Relaxed structures from a DFT study of an adlayer of atomic Br on Al-terminated D023-ZrAl3(110)

They can include metastable forms and reference structures, such as a clean host or a free molecule. Learned potentials proposed many of the starting structures, and made any amorphous part.

A slab (Al66Br12Zr18), relaxed in rev-vdW-DF2 with the first 48 atoms held:
96
Lattice="12.1265 0 0 -0.2084 12.1247 0 0 0 25" pbc="T T F"
Al 6.063 0 6
Al 0.993 1.01 6
Al 8.05 2.021 6
Al 2.979 3.031 6
Al 10.036 4.042 6
Al 4.966 5.052 6
Al -0.104 6.062 6
Al 6.952 7.073 6
Al 1.882 8.083 6
Al 8.938 9.094 6
Al 3.869 10.104 6
Al 10.925 11.114 6
Al 3.529 0.505 7.417
Zr 10.662 1.439 7.417
Zr 5.437 2.602 7.417
Al 0.444 3.537 7.417
Al 7.502 4.546 7.417
Zr 2.508 5.481 7.417
Zr 9.41 6.644 7.417
Al 4.416 7.579 7.417
Al 11.474 8.588 7.417
Zr 6.481 9.523 7.417
Zr 1.256 10.685 7.417
Al 8.389 11.62 7.417
Al 6.063 0 8.834
Al 0.993 1.01 8.834
Al 8.05 2.021 8.834
Al 2.979 3.031 8.834
Al 10.036 4.042 8.834
Al 4.966 5.052 8.834
Al -0.104 6.062 8.834
Al 6.952 7.073 8.834
Al 1.882 8.083 8.834
Al 8.938 9.094 8.834
Al 3.869 10.104 8.834
Al 10.925 11.114 8.834
Zr 3.451 0.581 10.25
Al 10.584 1.516 10.25
Al 5.515 2.525 10.25
Zr 0.522 3.46 10.25
Zr 7.423 4.623 10.25
Al 2.43 5.558 10.25
Al 9.488 6.567 10.25
Zr 4.495 7.502 10.25
Zr 11.396 8.665 10.25
Al 6.403 9.599 10.25
Al 1.334 10.608 10.25
Zr 8.467 11.543 10.25
Al 6.106 0.003 11.58
Al 8.052 2.017 11.594
Al 9.991 4.033 11.593
Al -0.103 6.081 11.589
Al 1.883 8.06 11.61
Al 3.879 10.064 11.604
Al 2.99 3.054 11.703
Al 4.964 5.049 11.693
Al 6.946 7.075 11.716
Al 8.942 9.109 11.698
Al 10.928 11.131 11.712
Al 1 1.028 11.773
Zr 1.3 10.638 12.977
Zr 10.636 1.472 13.06
Zr 5.456 2.591 13.077
Al 0.351 3.609 13.138
Zr 2.487 5.467 13.129
Zr 9.391 6.693 13.121
Zr 6.492 9.525 13.131
Al 3.549 0.48 13.2
Al 11.484 8.619 13.204
Al 8.453 11.625 13.223
Al 7.456 4.589 13.259
Al 4.377 7.575 13.262
Al 10.029 4.077 14.333
Al 11.983 6.086 14.32
Al 5.848 12.114 14.294
Al 8.094 2.025 14.39
Al 3.836 10.168 14.35
Al 2.734 2.762 14.484
Al 1.848 8.14 14.469
Al 4.953 5.067 14.553
Al 6.838 7.047 14.629
Al 9.041 9.248 14.611
Al 11.246 11.138 14.567
Al 1.685 0.316 15.187
Br 11.523 1.369 15.806
Br 4.97 2.825 15.867
Br 9.049 6.983 15.939
Br 2.207 4.658 15.978
Br 6.777 9.336 15.975
Br 7.33 0.527 16.399
Br 9.045 3.685 16.539
Br 0.251 7.306 16.457
Br 3.33 9.066 16.49
Br 10.179 10.271 16.6
Br 5.65 6.106 16.664
Br 2.583 0.379 17.338

A slab (Al66Br12Zr18), relaxed in rev-vdW-DF2 with the first 48 atoms held:
96
Lattice="12.1265 0 0 -0.2084 12.1247 0 0 0 25" pbc="T T F"
Al 6.063 0 6
Al 0.993 1.01 6
Al 8.05 2.021 6
Al 2.979 3.031 6
Al 10.036 4.042 6
Al 4.966 5.052 6
Al -0.104 6.062 6
Al 6.952 7.073 6
Al 1.882 8.083 6
Al 8.938 9.094 6
Al 3.869 10.104 6
Al 10.925 11.114 6
Al 3.529 0.505 7.417
Zr 10.662 1.439 7.417
Zr 5.437 2.602 7.417
Al 0.444 3.537 7.417
Al 7.502 4.546 7.417
Zr 2.508 5.481 7.417
Zr 9.41 6.644 7.417
Al 4.416 7.579 7.417
Al 11.474 8.588 7.417
Zr 6.481 9.523 7.417
Zr 1.256 10.685 7.417
Al 8.389 11.62 7.417
Al 6.063 0 8.834
Al 0.993 1.01 8.834
Al 8.05 2.021 8.834
Al 2.979 3.031 8.834
Al 10.036 4.042 8.834
Al 4.966 5.052 8.834
Al -0.104 6.062 8.834
Al 6.952 7.073 8.834
Al 1.882 8.083 8.834
Al 8.938 9.094 8.834
Al 3.869 10.104 8.834
Al 10.925 11.114 8.834
Zr 3.451 0.581 10.25
Al 10.584 1.516 10.25
Al 5.515 2.525 10.25
Zr 0.522 3.46 10.25
Zr 7.423 4.623 10.25
Al 2.43 5.558 10.25
Al 9.488 6.567 10.25
Zr 4.495 7.502 10.25
Zr 11.396 8.665 10.25
Al 6.403 9.599 10.25
Al 1.334 10.608 10.25
Zr 8.467 11.543 10.25
Al 8.037 1.976 11.589
Al 10.011 4.017 11.61
Al -0.103 6.066 11.623
Al 1.911 8.112 11.6
Al 3.879 10.145 11.604
Al 5.852 12.122 11.613
Al 0.984 1 11.704
Al 2.974 3.011 11.747
Al 4.985 5.04 11.703
Al 6.934 7.085 11.704
Al 8.941 9.115 11.744
Al 10.934 11.124 11.705
Zr 2.509 5.502 12.989
Zr 9.41 6.627 12.995
Zr 10.672 1.45 13.105
Zr 5.449 2.599 13.085
Zr 6.466 9.529 13.093
Zr 1.25 10.676 13.106
Al 3.513 0.529 13.19
Al 7.467 4.561 13.222
Al 4.457 7.563 13.208
Al 8.414 11.588 13.196
Al 0.375 3.623 13.263
Al 11.528 8.517 13.261
Al 8.068 2.078 14.319
Al 6.075 0.008 14.396
Al 9.972 4.137 14.409
Al 1.92 7.985 14.37
Al 3.85 10.032 14.365
Al 12.018 6.068 14.49
Al 1.111 1.184 14.594
Al 4.795 5.215 14.574
Al 7.128 6.914 14.58
Al 10.816 10.954 14.593
Al 9.143 8.72 14.748
Al 2.751 3.439 14.772
Br 10.87 1.021 15.879
Br 4.98 2.869 15.871
Br 6.918 9.269 15.888
Br 1.07 11.117 15.887
Br 7.642 0.738 16.371
Br 4.309 11.495 16.354
Br 2.909 8.241 16.538
Br 5.98 6.049 16.596
Br 9.214 3.996 16.65
Br 10.246 9.619 16.735
Br 1.655 2.545 16.755
Br -0.022 6.147 16.824

A slab (Al66Br12Zr18), relaxed in rev-vdW-DF2 with the first 48 atoms held:
96
Lattice="12.1265 0 0 -0.2084 12.1247 0 0 0 25" pbc="T T F"
Al 6.063 0 6
Al 0.993 1.01 6
Al 8.05 2.021 6
Al 2.979 3.031 6
Al 10.036 4.042 6
Al 4.966 5.052 6
Al -0.104 6.062 6
Al 6.952 7.073 6
Al 1.882 8.083 6
Al 8.938 9.094 6
Al 3.869 10.104 6
Al 10.925 11.114 6
Al 3.529 0.505 7.417
Zr 10.662 1.439 7.417
Zr 5.437 2.602 7.417
Al 0.444 3.537 7.417
Al 7.502 4.546 7.417
Zr 2.508 5.481 7.417
Zr 9.41 6.644 7.417
Al 4.416 7.579 7.417
Al 11.474 8.588 7.417
Zr 6.481 9.523 7.417
Zr 1.256 10.685 7.417
Al 8.389 11.62 7.417
Al 6.063 0 8.834
Al 0.993 1.01 8.834
Al 8.05 2.021 8.834
Al 2.979 3.031 8.834
Al 10.036 4.042 8.834
Al 4.966 5.052 8.834
Al -0.104 6.062 8.834
Al 6.952 7.073 8.834
Al 1.882 8.083 8.834
Al 8.938 9.094 8.834
Al 3.869 10.104 8.834
Al 10.925 11.114 8.834
Zr 3.451 0.581 10.25
Al 10.584 1.516 10.25
Al 5.515 2.525 10.25
Zr 0.522 3.46 10.25
Zr 7.423 4.623 10.25
Al 2.43 5.558 10.25
Al 9.488 6.567 10.25
Zr 4.495 7.502 10.25
Zr 11.396 8.665 10.25
Al 6.403 9.599 10.25
Al 1.334 10.608 10.25
Zr 8.467 11.543 10.25
Al 6.1 -0.001 11.573
Al 8.051 2.006 11.572
Al 9.995 4.038 11.616
Al -0.106 6.084 11.584
Al 1.881 8.062 11.61
Al 3.88 10.066 11.603
Al 2.982 3.059 11.702
Al 4.963 5.053 11.7
Al 6.948 7.078 11.719
Al 8.94 9.113 11.706
Al 10.93 11.129 11.713
Al 1.003 1.028 11.769
Zr 1.303 10.639 12.971
Zr 10.648 1.469 13.066
Zr 5.442 2.594 13.063
Al 0.297 3.653 13.134
Zr 2.475 5.474 13.129
Zr 9.388 6.695 13.123
Zr 6.486 9.542 13.134
Al 3.552 0.48 13.195
Al 11.478 8.625 13.2
Al 8.453 11.63 13.202
Al 7.45 4.598 13.305
Al 4.362 7.592 13.26
Al 6.077 0.016 14.291
Al 8.089 2.033 14.293
Al 11.966 6.112 14.323
Al 9.985 4.059 14.435
Al 3.836 10.178 14.353
Al 2.707 2.758 14.477
Al 1.838 8.145 14.474
Al 4.942 5.082 14.553
Al 6.807 7.07 14.614
Al 9.02 9.271 14.624
Al 11.258 11.127 14.576
Al 1.703 0.293 15.185
Br 11.521 1.315 15.787
Br 4.949 2.847 15.854
Br 9.005 7.037 15.917
Br 2.167 4.645 15.97
Br 6.766 9.438 15.996
Br 7.469 0.725 16.373
Br 0.227 7.3 16.465
Br 3.304 9.066 16.485
Br 10.191 10.26 16.607
Br 5.635 6.147 16.662
Br 9.692 3.949 16.802
Br 2.591 0.384 17.337

A slab (Al66Br14Zr18), relaxed in rev-vdW-DF2 with the first 48 atoms held:
98
Lattice="12.1265 0 0 -0.2084 12.1247 0 0 0 25" pbc="T T F"
Al 6.063 0 6
Al 0.993 1.01 6
Al 8.05 2.021 6
Al 2.979 3.031 6
Al 10.036 4.042 6
Al 4.966 5.052 6
Al -0.104 6.062 6
Al 6.952 7.073 6
Al 1.882 8.083 6
Al 8.938 9.094 6
Al 3.869 10.104 6
Al 10.925 11.114 6
Al 3.529 0.505 7.417
Zr 10.662 1.439 7.417
Zr 5.437 2.602 7.417
Al 0.444 3.537 7.417
Al 7.502 4.546 7.417
Zr 2.508 5.481 7.417
Zr 9.41 6.644 7.417
Al 4.416 7.579 7.417
Al 11.474 8.588 7.417
Zr 6.481 9.523 7.417
Zr 1.256 10.685 7.417
Al 8.389 11.62 7.417
Al 6.063 0 8.834
Al 0.993 1.01 8.834
Al 8.05 2.021 8.834
Al 2.979 3.031 8.834
Al 10.036 4.042 8.834
Al 4.966 5.052 8.834
Al -0.104 6.062 8.834
Al 6.952 7.073 8.834
Al 1.882 8.083 8.834
Al 8.938 9.094 8.834
Al 3.869 10.104 8.834
Al 10.925 11.114 8.834
Zr 3.451 0.581 10.25
Al 10.584 1.516 10.25
Al 5.515 2.525 10.25
Zr 0.522 3.46 10.25
Zr 7.423 4.623 10.25
Al 2.43 5.558 10.25
Al 9.488 6.567 10.25
Zr 4.495 7.502 10.25
Zr 11.396 8.665 10.25
Al 6.403 9.599 10.25
Al 1.334 10.608 10.25
Zr 8.467 11.543 10.25
Al 6.09 0.008 11.575
Al 8.058 2.039 11.602
Al 10.036 4.041 11.614
Al 12.013 6.044 11.6
Al 1.856 8.076 11.576
Al 3.869 10.104 11.616
Al 0.988 1.013 11.698
Al 2.984 3.026 11.698
Al 4.961 5.057 11.698
Al 6.958 7.071 11.697
Al 8.947 9.085 11.702
Al 10.916 11.123 11.702
Zr 10.641 1.451 13.094
Zr 5.432 2.595 13.079
Zr 2.514 5.488 13.079
Zr 9.431 6.633 13.093
Zr 6.489 9.504 13.073
Zr 1.247 10.705 13.073
Al 0.463 3.527 13.193
Al 7.482 4.557 13.194
Al 11.46 8.621 13.207
Al 8.404 11.587 13.204
Al 3.509 0.511 13.273
Al 4.434 7.574 13.275
Al 1.901 8.131 14.29
Al 5.833 12.077 14.285
Al 7.999 1.962 14.369
Al 10.037 4.043 14.388
Al -0.053 6.122 14.364
Al 3.867 10.105 14.414
Al 1.015 1.12 14.585
Al 2.913 2.981 14.589
Al 5.034 5.102 14.589
Al 6.931 6.965 14.584
Al 9.041 9.124 14.599
Al 10.822 11.085 14.599
Br 6.829 9.179 15.831
Br 0.906 11.032 15.83
Br 10.838 1.216 15.924
Br 5.14 2.845 15.886
Br 2.807 5.236 15.884
Br 9.234 6.871 15.923
Br 8.412 3.51 16.314
Br 11.663 4.584 16.314
Br 7.149 0.269 16.442
Br 0.818 7.823 16.457
Br 2.002 1.994 16.72
Br 5.943 6.091 16.719
Br 9.933 10.104 16.736
Br 3.873 10.122 16.801

A slab (Al66Br14Zr18), relaxed in rev-vdW-DF2 with the first 48 atoms held:
98
Lattice="12.1265 0 0 -0.2084 12.1247 0 0 0 25" pbc="T T F"
Al 6.063 0 6
Al 0.993 1.01 6
Al 8.05 2.021 6
Al 2.979 3.031 6
Al 10.036 4.042 6
Al 4.966 5.052 6
Al -0.104 6.062 6
Al 6.952 7.073 6
Al 1.882 8.083 6
Al 8.938 9.094 6
Al 3.869 10.104 6
Al 10.925 11.114 6
Al 3.529 0.505 7.417
Zr 10.662 1.439 7.417
Zr 5.437 2.602 7.417
Al 0.444 3.537 7.417
Al 7.502 4.546 7.417
Zr 2.508 5.481 7.417
Zr 9.41 6.644 7.417
Al 4.416 7.579 7.417
Al 11.474 8.588 7.417
Zr 6.481 9.523 7.417
Zr 1.256 10.685 7.417
Al 8.389 11.62 7.417
Al 6.063 0 8.834
Al 0.993 1.01 8.834
Al 8.05 2.021 8.834
Al 2.979 3.031 8.834
Al 10.036 4.042 8.834
Al 4.966 5.052 8.834
Al -0.104 6.062 8.834
Al 6.952 7.073 8.834
Al 1.882 8.083 8.834
Al 8.938 9.094 8.834
Al 3.869 10.104 8.834
Al 10.925 11.114 8.834
Zr 3.451 0.581 10.25
Al 10.584 1.516 10.25
Al 5.515 2.525 10.25
Zr 0.522 3.46 10.25
Zr 7.423 4.623 10.25
Al 2.43 5.558 10.25
Al 9.488 6.567 10.25
Zr 4.495 7.502 10.25
Zr 11.396 8.665 10.25
Al 6.403 9.599 10.25
Al 1.334 10.608 10.25
Zr 8.467 11.543 10.25
Al 8.051 2.032 11.608
Al 10.062 4.053 11.57
Al -0.099 6.072 11.61
Al 1.872 8.077 11.61
Al 3.858 10.078 11.57
Al 5.842 12.123 11.606
Al 1 1.005 11.703
Al 2.974 3.038 11.704
Al 4.958 5.057 11.704
Al 6.957 7.067 11.702
Al 8.936 9.097 11.697
Al 10.922 11.117 11.697
Zr 10.659 1.428 13.076
Zr 5.422 2.617 13.075
Zr 2.487 5.501 13.094
Zr 9.411 6.637 13.081
Zr 6.492 9.526 13.076
Zr 1.265 10.683 13.082
Al 3.514 0.535 13.248
Al 0.454 3.512 13.19
Al 7.473 4.56 13.25
Al 4.441 7.569 13.19
Al 11.457 8.604 13.194
Al 8.373 11.637 13.287
Al 10 3.997 14.277
Al 3.913 10.141 14.279
Al 6.036 0.028 14.387
Al 8.025 2.051 14.393
Al 11.991 6.028 14.386
Al 1.915 8.112 14.387
Al 1.065 1.063 14.596
Al 2.858 3.012 14.597
Al 4.98 5.173 14.594
Al 6.898 7.001 14.594
Al 9.018 9.137 14.587
Al 10.884 11.032 14.587
Br 5.064 2.969 15.817
Br 10.965 1.129 15.854
Br 2.687 5.297 15.929
Br 9.136 6.857 15.898
Br 6.796 9.228 15.855
Br 1.042 10.951 15.899
Br 11.303 4.378 16.349
Br 0.307 7.637 16.307
Br 3.55 8.814 16.344
Br 1.997 2.018 16.735
Br 8.149 2.558 16.729
Br 5.959 6.053 16.73
Br 9.896 10.14 16.718
Br 5.284 12.006 16.714

A slab (Al66Br14Zr18), relaxed in rev-vdW-DF2 with the first 48 atoms held:
98
Lattice="12.1265 0 0 -0.2084 12.1247 0 0 0 25" pbc="T T F"
Al 6.063 0 6
Al 0.993 1.01 6
Al 8.05 2.021 6
Al 2.979 3.031 6
Al 10.036 4.042 6
Al 4.966 5.052 6
Al -0.104 6.062 6
Al 6.952 7.073 6
Al 1.882 8.083 6
Al 8.938 9.094 6
Al 3.869 10.104 6
Al 10.925 11.114 6
Al 3.529 0.505 7.417
Zr 10.662 1.439 7.417
Zr 5.437 2.602 7.417
Al 0.444 3.537 7.417
Al 7.502 4.546 7.417
Zr 2.508 5.481 7.417
Zr 9.41 6.644 7.417
Al 4.416 7.579 7.417
Al 11.474 8.588 7.417
Zr 6.481 9.523 7.417
Zr 1.256 10.685 7.417
Al 8.389 11.62 7.417
Al 6.063 0 8.834
Al 0.993 1.01 8.834
Al 8.05 2.021 8.834
Al 2.979 3.031 8.834
Al 10.036 4.042 8.834
Al 4.966 5.052 8.834
Al -0.104 6.062 8.834
Al 6.952 7.073 8.834
Al 1.882 8.083 8.834
Al 8.938 9.094 8.834
Al 3.869 10.104 8.834
Al 10.925 11.114 8.834
Zr 3.451 0.581 10.25
Al 10.584 1.516 10.25
Al 5.515 2.525 10.25
Zr 0.522 3.46 10.25
Zr 7.423 4.623 10.25
Al 2.43 5.558 10.25
Al 9.488 6.567 10.25
Zr 4.495 7.502 10.25
Zr 11.396 8.665 10.25
Al 6.403 9.599 10.25
Al 1.334 10.608 10.25
Zr 8.467 11.543 10.25
Al 6.09 0.011 11.57
Al 8.055 2.031 11.61
Al 10.026 4.036 11.61
Al 12.012 6.036 11.57
Al 1.87 8.081 11.607
Al 3.871 10.116 11.607
Al 0.986 1.016 11.703
Al 2.985 3.025 11.702
Al 4.963 5.055 11.696
Al 6.949 7.076 11.697
Al 8.945 9.088 11.702
Al 10.919 11.121 11.704
Zr 10.642 1.46 13.094
Zr 5.44 2.595 13.081
Zr 2.519 5.484 13.076
Zr 9.418 6.641 13.08
Zr 6.479 9.511 13.075
Zr 1.241 10.7 13.075
Al 3.5 0.519 13.248
Al 0.468 3.527 13.19
Al 7.485 4.562 13.195
Al 11.46 8.616 13.249
Al 8.4 11.596 13.19
Al 4.401 7.594 13.286
Al -0.061 6.098 14.278
Al 5.82 12.08 14.278
Al 8.021 1.987 14.386
Al 10.07 4.071 14.387
Al 1.853 8.109 14.391
Al 3.842 10.132 14.389
Al 1.009 1.131 14.593
Al 2.928 2.959 14.594
Al 5.046 5.095 14.587
Al 6.911 6.993 14.587
Al 9.011 9.146 14.594
Al 10.805 11.096 14.593
Br 0.884 11.052 15.818
Br 10.847 1.259 15.93
Br 5.168 2.816 15.898
Br 2.823 5.184 15.853
Br 9.193 6.91 15.898
Br 6.785 9.214 15.853
Br 7.341 0.34 16.346
Br 8.467 3.6 16.308
Br 11.707 4.783 16.349
Br 1.991 2.009 16.73
Br 5.92 6.103 16.717
Br 1.335 7.971 16.723
Br 9.945 10.1 16.731
Br 3.974 10.662 16.717

A slab (Al66Br15Zr18), relaxed in rev-vdW-DF2 with the first 48 atoms held:
99
Lattice="12.1265 0 0 -0.2084 12.1247 0 0 0 25" pbc="T T F"
Al 6.063 0 6
Al 0.993 1.01 6
Al 8.05 2.021 6
Al 2.979 3.031 6
Al 10.036 4.042 6
Al 4.966 5.052 6
Al -0.104 6.062 6
Al 6.952 7.073 6
Al 1.882 8.083 6
Al 8.938 9.094 6
Al 3.869 10.104 6
Al 10.925 11.114 6
Al 3.529 0.505 7.417
Zr 10.662 1.439 7.417
Zr 5.437 2.602 7.417
Al 0.444 3.537 7.417
Al 7.502 4.546 7.417
Zr 2.508 5.481 7.417
Zr 9.41 6.644 7.417
Al 4.416 7.579 7.417
Al 11.474 8.588 7.417
Zr 6.481 9.523 7.417
Zr 1.256 10.685 7.417
Al 8.389 11.62 7.417
Al 6.063 0 8.834
Al 0.993 1.01 8.834
Al 8.05 2.021 8.834
Al 2.979 3.031 8.834
Al 10.036 4.042 8.834
Al 4.966 5.052 8.834
Al -0.104 6.062 8.834
Al 6.952 7.073 8.834
Al 1.882 8.083 8.834
Al 8.938 9.094 8.834
Al 3.869 10.104 8.834
Al 10.925 11.114 8.834
Zr 3.451 0.581 10.25
Al 10.584 1.516 10.25
Al 5.515 2.525 10.25
Zr 0.522 3.46 10.25
Zr 7.423 4.623 10.25
Al 2.43 5.558 10.25
Al 9.488 6.567 10.25
Zr 4.495 7.502 10.25
Zr 11.396 8.665 10.25
Al 6.403 9.599 10.25
Al 1.334 10.608 10.25
Zr 8.467 11.543 10.25
Al 6.063 0 11.62
Al 8.05 2.021 11.62
Al 10.036 4.042 11.62
Al -0.104 6.062 11.62
Al 1.882 8.083 11.62
Al 3.869 10.104 11.62
Al 0.991 1.007 11.688
Al 2.983 3.034 11.687
Al 4.963 5.049 11.688
Al 6.956 7.076 11.687
Al 8.936 9.091 11.688
Al 10.928 11.118 11.687
Zr 10.664 1.438 13.096
Zr 5.436 2.604 13.096
Zr 2.511 5.479 13.096
Zr 9.408 6.646 13.096
Zr 6.483 9.521 13.096
Zr 1.254 10.688 13.096
Al 3.477 0.556 13.198
Al 0.497 3.486 13.198
Al 7.45 4.598 13.199
Al 4.469 7.527 13.198
Al 11.422 8.639 13.198
Al 8.442 11.569 13.198
Al 6.064 0 14.389
Al 8.05 2.021 14.389
Al 10.036 4.042 14.389
Al -0.104 6.062 14.389
Al 1.882 8.084 14.389
Al 3.869 10.104 14.389
Al 1.048 1.066 14.599
Al 2.925 2.976 14.598
Al 5.021 5.108 14.598
Al 6.898 7.018 14.598
Al 8.993 9.149 14.599
Al 10.87 11.059 14.598
Br 10.927 1.179 15.909
Br 5.173 2.863 15.909
Br 2.774 5.221 15.909
Br 9.146 6.904 15.909
Br 6.746 9.262 15.909
Br 0.991 10.946 15.909
Br 7.675 0.403 16.312
Br 8.426 3.638 16.312
Br 11.648 4.445 16.312
Br 0.272 7.68 16.312
Br 3.494 8.486 16.312
Br 4.245 11.722 16.312
Br 1.987 2.021 16.72
Br 5.96 6.062 16.719
Br 9.932 10.104 16.72

A slab (Al66Br15Zr18), relaxed in rev-vdW-DF2 with the first 48 atoms held:
99
Lattice="12.1265 0 0 -0.2084 12.1247 0 0 0 25" pbc="T T F"
Al 6.063 0 6
Al 0.993 1.01 6
Al 8.05 2.021 6
Al 2.979 3.031 6
Al 10.036 4.042 6
Al 4.966 5.052 6
Al -0.104 6.062 6
Al 6.952 7.073 6
Al 1.882 8.083 6
Al 8.938 9.094 6
Al 3.869 10.104 6
Al 10.925 11.114 6
Al 3.529 0.505 7.417
Zr 10.662 1.439 7.417
Zr 5.437 2.602 7.417
Al 0.444 3.537 7.417
Al 7.502 4.546 7.417
Zr 2.508 5.481 7.417
Zr 9.41 6.644 7.417
Al 4.416 7.579 7.417
Al 11.474 8.588 7.417
Zr 6.481 9.523 7.417
Zr 1.256 10.685 7.417
Al 8.389 11.62 7.417
Al 6.063 0 8.834
Al 0.993 1.01 8.834
Al 8.05 2.021 8.834
Al 2.979 3.031 8.834
Al 10.036 4.042 8.834
Al 4.966 5.052 8.834
Al -0.104 6.062 8.834
Al 6.952 7.073 8.834
Al 1.882 8.083 8.834
Al 8.938 9.094 8.834
Al 3.869 10.104 8.834
Al 10.925 11.114 8.834
Zr 3.451 0.581 10.25
Al 10.584 1.516 10.25
Al 5.515 2.525 10.25
Zr 0.522 3.46 10.25
Zr 7.423 4.623 10.25
Al 2.43 5.558 10.25
Al 9.488 6.567 10.25
Zr 4.495 7.502 10.25
Zr 11.396 8.665 10.25
Al 6.403 9.599 10.25
Al 1.334 10.608 10.25
Zr 8.467 11.543 10.25
Al 8.042 2.018 11.583
Al 4.967 5.045 11.629
Al 1.885 8.091 11.582
Al 10.932 11.113 11.629
Al 6.076 0.001 11.68
Al 0.984 1.009 11.676
Al 2.981 3.041 11.676
Al 10.05 4.05 11.675
Al 12.014 6.048 11.675
Al 3.868 10.091 11.68
Al 6.926 7.097 11.777
Al 8.913 9.119 11.777
Zr 10.68 1.43 13.082
Zr 5.448 2.646 13.073
Zr 2.518 5.463 13.082
Zr 9.365 6.688 13.141
Al 4.368 7.512 13.056
Zr 6.412 9.591 13.078
Zr 1.212 10.674 13.073
Al 8.455 11.669 13.056
Al 7.445 4.648 13.198
Al 11.372 8.643 13.197
Al 3.33 0.7 13.279
Al 0.596 3.388 13.415
Al 8.177 2.187 14.209
Al 1.719 7.953 14.208
Al 5.749 0.137 14.437
Al 4.97 5.061 14.424
Al 3.726 10.415 14.436
Al 10.916 11.11 14.424
Al 9.969 4.19 14.487
Al 11.873 6.127 14.487
Al 1.02 0.976 14.69
Al 3.015 3.005 14.69
Br 5.131 8.506 15.328
Br 7.474 10.89 15.327
Al 7.939 6.166 15.629
Al 9.861 8.122 15.628
Br 9.891 1.389 15.897
Br 6.398 2.178 15.893
Br 2.545 6.252 15.897
Br 1.697 9.732 15.892
Br 12.047 4.05 16.053
Br 4.326 11.641 16.604
Br 5.74 5.548 16.654
Br 10.442 10.332 16.654
Br 0.915 0.706 17.019
Br 3.282 3.115 17.019
Br 8.925 4.453 16.999
Br 11.591 7.166 16.998
Br 8.063 7.968 17.424
